First-principles data

| Crystal | Theory | Remark | Result |
|---|---|---|---|
| Ta on W's site beside O on Se's site in free-standing monolayer 2H-WSe2 | dielectric-dependent range-separated hybrid r²SCAN | - | equilibrium charge state at midgap -1 e; maximum stable charge state 0.00 e; lowest accessible stable charge state q -1 e |
| titanium atom replacing molybdenum in a free-standing 2H-MoSe$_{2}$ monolayer | DFT-HSE06 | - | equilibrium charge state at midgap -1 e; maximum stable charge state 0.00 e; lowest accessible stable charge state q -2 e |
| vacancy of Hf beside a vacancy of S in free-standing monolayer 1T-HfS2 | rev-vdW-DF2 | - | equilibrium charge state at midgap 0.00 e |
| Ta_Mo with an adjacent S vacancy in freestanding single-layer 2H-MoS$_{2}$ | rev-vdW-DF2 | - | equilibrium charge state at midgap -1 e |
| Sn-substitutional Ge in freestanding ML 1T-SnS$_{2}$ | r²SCAN+rVV10 | a further charge may be stable | equilibrium charge state at midgap 0.00 e |
| adatom of H on free-standing monolayer WS2 (2H) under 4% biaxial tension | r²SCAN+rVV10 | - | equilibrium charge state at midgap 1 e |
| isolated Hf adatom on an unsupported hBN monolayer | r²SCAN+rVV10 | - | equilibrium charge state at midgap 0.00 e |
| Cu adatom on a freestanding 2H-MoTe$_{2}$ monolayer | r²SCAN+rVV10 | - | equilibrium charge state at midgap 1 e |
| Pt-substitutional Ni in freestanding ML 1T-PtSe$_{2}$ | r²SCAN+rVV10 | - | equilibrium charge state at midgap 0.00 e |
| vanadium on Zr's site in free-standing monolayer 1T-ZrS2 | dielectric-dependent range-separated hybrid r²SCAN | - | equilibrium charge state at midgap -1 e; maximum stable charge state 2 e; lowest accessible stable charge state q -2 e |
| Si_Se point defect in suspended monolayer InSe | r²SCAN+rVV10 | - | equilibrium charge state at midgap 0.00 e |
| substitutional nitrogen on the chlorine sublattice of an unsupported β-ZrNCl monolayer | rev-vdW-DF2 | - | equilibrium charge state at midgap 0.00 e |